Crystal & System & Method & Remark & Result \\
\hline
aqueous acid attack by H$_3$O⁺ on cluster-modeled SiO$_2$ (Si(OH)$_3$-OSiH$_3$) with hydrolytic Si-O bond rupture & no further explicit waters, etchant at 1 mol/L, associative path & r2SCAN-D4/SMD//B3LYP-D4 & this method missed its lab check; with so few waters the separated reactants lie too high, so the etchant seems too reactive & Gibbs energy barrier at 25 °C (largest rise from the reactants or any minimum reached first) 81.7 kJ/mol; log10 of the Eyring rate per bond in s⁻¹ (25 °C, 1 mol/L of etchant) -1.5 \\
aqueous acid attack by H$_3$O⁺ on cluster-modeled SiBN (B(OH)$_2$-NHSiH$_3$) with hydrolytic B-N bond rupture & 1 M etchant, 3 more waters treated explicitly, associative channel & DLPNO-CCSD(T)/CBS//B3LYP-D4 plus ωB97M-V/SMD solvation & this method missed its lab check & Gibbs energy barrier at 25 °C (largest rise from the reactants or any minimum reached first) 49.6 kJ/mol; log10 of the Eyring rate per bond in s⁻¹ (25 °C, 1 mol/L of etchant) 4.1 \\
combined attack of HF and H$_3$O⁺ on an Al(OH)$_2$(H$_2$O)-NHAl(OH)$_2$(H$_2$O) cluster representing AlN with Al–N bond rupture in aqueous medium & 3 extra explicit H2O, [preassociated etchant] = 1 M, via initial coordination of the entering group to the metal & DLPNO-CCSD(T)/CBS//B3LYP-D4 plus ωB97M-V/SMD solvation & this method missed its lab check; the metal has fewer neighbors than in many solids, so may react far more easily than its film; the metal may hold too few waters; ωB97M-V's barriers on metals are below measured ones; forms with a further bridge, which can be much lower, were left out & Gibbs energy barrier at 25 °C (largest rise from the reactants or any minimum reached first) 76.5 kJ/mol; log10 of the Eyring rate per bond in s⁻¹ (25 °C, 1 mol/L of preassociated etchant) -0.6 \\
the aqueous cleavage of the Zr-O bond of Zr(OH)3-OSi(OH)3 (a cluster model of a silicate of Zr) by H3PO4 & 3 further explicit waters, etchant at 1 mol/L, an alternative to the lowest path found, a path on which the metal first binds the new group & ωB97M-V/SMD//B3LYP-D4 & this method missed its lab check; the metal has fewer neighbors than in many solids, so may react far more easily than its film; the metal may hold too few waters; ωB97M-V's barriers on metals are below measured ones; forms with a further bridge, which can be much lower, were left out & Gibbs energy barrier at 25 °C (largest rise from the reactants or any minimum reached first) 51.0 kJ/mol \\
reaction of the silicon oxynitride model cluster Si(OSiH$_3$)(NH$_2$)$_2$-NHSiH$_3$ with HF and H$_3$O⁺ in water to break the Si–N bond & extra explicit H2O: 3, etchant: 1 mol/L, preassociated, mechanism: associative, path: alternative to lowest found & ωB97M-V/C-PCM//B3LYP-D4 & this method missed its lab check; ωB97M-V's Si-N barriers are far below those from measured etch rates & Gibbs energy barrier at 25 °C (largest rise from the reactants or any minimum reached first) 28.0 kJ/mol \\
Nb–N bond cleavage in NbO(OH)₂-NHNbO(OH)₂ (a cluster model of an oxidized niobium nitride surface) by HF₂⁻ in aqueous solution & with 3 extra explicit water molecules and 1 M etchant, route where the new group first attaches to the metal & LC-ωPBE-D3(BJ)/SMD//B3LYP-D4 & this method missed its lab check; the metal has fewer neighbors than in many solids, so may react far more easily than its film; the metal may hold too few waters; ωB97M-V's barriers on metals are below measured ones; forms with a further bridge, which can be much lower, were left out & Gibbs energy barrier at 25 °C (largest rise from the reactants or any minimum reached first) 37.7 kJ/mol; log10 of the Eyring rate per bond in s⁻¹ (25 °C, 1 mol/L of etchant) 6.2 \\
aqueous wet-etch step in which HF breaks the Si-Br bond of Si(SiH$_3$)$_3$-Br (a cluster model for silicon previously etched with a halogen) & no further explicit waters, etchant at 1 mol/L, direct path with no adduct & ωB97M-V/SMD//B3LYP-D4 & this method missed its lab check & Gibbs energy barrier at 25 °C (largest rise from the reactants or any minimum reached first) 148.7 kJ/mol; log10 of the Eyring rate per bond in s⁻¹ (25 °C, 1 mol/L of etchant) -13.3; log10 of the second-order Eyring rate constant per bond in L mol⁻¹ s⁻¹ (25 °C, dilute limit) -13.3 \\
hydrolytic cleavage of the Ge–H bond in GeH$_3$-H in liquid water & neat H₂O, direct path not via an adduct, 3 added explicit H₂O & DLPNO-CCSD(T)/CBS//B3LYP-D4 plus ωB97M-V/SMD solvation & this method missed its lab check; ωB97M-V's barriers for Ge and SiGe are far above those from measured etch rates & Gibbs energy barrier at 25 °C (largest rise from the reactants or any minimum reached first) 208.4 kJ/mol; log10 of the Eyring rate per bond in s⁻¹ (25 °C, in pure water) -23.7 \\